[DD-PBE0 on HSE06 geometries] silicon, (Al_{Si} + N_{Si}) complex, charge -1, spin 1/2, about Cs symmetry, nucleus: Si with 4 Si at 2.36 Å, 5.87 Å from the atom with the most spin: net unpaired spin inside the atomic Voronoi polyhedron = 0.017 electrons
[DD-PBE0 on HSE06 geometries] beta-silicon nitride in P63/m, (C_{Si} + P_{Si}) complex, charge 0, spin 1/2, about C1 symmetry, nucleus: Si with 4 N at 1.75 to 1.78 Å, 2.99 Å from the atom with the most spin: net unpaired spin inside the atomic Voronoi polyhedron = 0.024 electrons
[r2SCAN on HSE06 geometries] 4H-silicon carbide, point defect Zn_{Si}, 4H polytype, charge -1, spin 1/2, on the hexagonal site of Si, about Cs symmetry, nucleus: C with 3 Si at 1.82 to 1.83 Å and 1 Zn at 2.00 Å, 3.35 Å from the atom with the most spin, mean of 2 alike: net unpaired spin inside the atomic Voronoi polyhedron = 0.070 electrons
[PBEsol on HSE06 geometries] monoclinic hafnia in P21/c, (Al_{Hf} + N_{O}) complex, charge +3, spin 1/2, on the O site with 3 Hf at a mean 2.08 Å, about C1 symmetry, nucleus: Hf with 7 O at 2.05 to 2.29 Å, 3.21 Å from the atom with the most spin: net unpaired spin inside the atomic Voronoi polyhedron = 0.014 electrons
[PBEsol on HSE06 geometries] zincblende Si0.5Ge0.5, (Vac_{Ge} + Vac_{Si}) complex, an ordered alloy, charge -1, spin 1/2, about C1 symmetry, nucleus: Si with 3 Ge at 2.47 to 2.61 Å and 2 Si at 2.78 to 2.82 Å, 4.41 Å from the atom with the most spin (remark: the ground state is unsure; sensitive to the k-mesh): net unpaired spin inside the atomic Voronoi polyhedron = 0.041 electrons
[r2SCAN on HSE06 geometries] α-quartz silica, (Hf_{Si} + Vac_{O}) complex, charge -1, spin 1/2, about C1 symmetry, nucleus: Si with 3 O at 1.68 Å and 1 Hf at 2.62 Å, 2.62 Å from the atom with the most spin (remark: a lower, rearranged state exists): net unpaired spin inside the atomic Voronoi polyhedron = 0.167 electrons
[PBEsol on HSE06 geometries] α-aluminum oxide in R-3c, point defect O_{i}, charge +2, spin 1, about C1 symmetry, nucleus: Al with 6 O at 1.77 to 1.94 Å, 1.87 Å from the atom with the most spin (remark: a lower, rearranged state exists; the ground state is unsure): net unpaired spin inside the atomic Voronoi polyhedron = 0.004 electrons
[DFT-HSE06] HfZrO4 in Pc, vacancy of O next to a vacancy of Zr, polar orthorhombic phase, Hf and Zr in alternate (001) planes, charge -1, spin 1/2, on the O site with 1 Hf and 2 Zr at a mean 2.11 Å, about C1 symmetry, nucleus: Hf with 7 O at 2.04 to 2.26 Å, 2.09 Å from the atom with the most spin (remark: this charge is never the stable one): net unpaired spin inside the atomic Voronoi polyhedron = -0.014 electrons, PAW-sphere s spin population of the atom = -0.001 electrons, atomic p spin population ρ_p (PAW sphere) = -0.001 electrons, atomic d spin population ρ_d (PAW sphere) = -0.014 electrons
[r2SCAN on HSE06 geometries] IGZO in P2/m, (Hf_{In} + O_{i}) complex, Ga and Zn ordered in rows, charge 0, spin 1/2, on the In site with 6 O at a mean 2.19 Å, about Cs symmetry, nucleus: Hf with 7 O at 2.08 to 2.19 Å, part of the defect, 2.08 Å from the atom with the most spin (remark: this charge is never the stable one): net unpaired spin inside the atomic Voronoi polyhedron = -0.018 electrons
[r2SCAN on HSE06 geometries] sinoite (disilicon dinitride oxide), point defect Zn_{Si}, charge +1, spin 3/2, about C1 symmetry, nucleus: Si with 1 O at 1.61 Å and 3 N at 1.70 to 1.75 Å, 3.36 Å from the atom with the most spin, mean of 3 alike (remark: not fully relaxed): net unpaired spin inside the atomic Voronoi polyhedron = -0.003 electrons
[DFT-HSE06] HfSiO4 in I41/amd, vacancy of O, charge -1, spin 1/2, about Cs symmetry, nucleus: Si with 3 O at 1.69 Å, 2.91 Å from the atom with the most spin (remark: this charge is never the stable one): net unpaired spin inside the atomic Voronoi polyhedron = 0.093 electrons, atomic p spin population ρ_p (PAW sphere) = 0.006 electrons, atomic d spin population ρ_d (PAW sphere) = 0.012 electrons
[r2SCAN on HSE06 geometries] gallium nitride, point defect Fe_{i}, charge +1, spin 3/2, about C3v symmetry, nucleus: Fe with 3 N at 2.11 Å and 6 Ga at 2.29 to 2.53 Å, part of the defect and with the most spin: net unpaired spin inside the atomic Voronoi polyhedron = 2.724 electrons
[DFT-HSE06] indium phosphide, point defect P_{i}, charge 0, spin 1/2, about Cs symmetry, nucleus: In with 4 P at 2.52 to 2.57 Å, 4.12 Å from the atom with the most spin: net unpaired spin inside the atomic Voronoi polyhedron = 0.006 electrons, PAW-sphere s spin population of the atom = -0.002 electrons, atomic p spin population ρ_p (PAW sphere) = -0.002 electrons, atomic d spin population ρ_d (PAW sphere) = 0.005 electrons
[r2SCAN on HSE06 geometries] wurtzite AlN in P63mc, C on N's site, charge +2, spin 1/2, about Cs symmetry, nucleus: N with 4 Al at 1.84 to 1.91 Å, 3.16 Å from the atom with the most spin, mean of 2 alike (remark: this charge is never the stable one; the ground state is unsure): net unpaired spin inside the atomic Voronoi polyhedron = 0.044 electrons